Calculated properties

We ran Boltzmann equation in r2SCAN+rVV10 on rock-salt MgS (Fm-3m) and found that its off-diagonal fraction κ_OD/κ_L at 300 K (BTE, r2SCAN) is 0.97 %, its ratio of maximum to minimum directional lattice thermal conductivity at 300 K from the Boltzmann transport equation with the r2SCAN functional is 1.00, its smallest eigenvalue of the κ_L tensor at 300 K (r2SCAN-BTE) is 19.13 W/mK, its average frequency-normalised phonon linewidth at 300 K (Boltzmann transport, r2SCAN) is 1.20 % and its average κ_L at 300 K (BTE, r2SCAN) is 19.13 W/mK.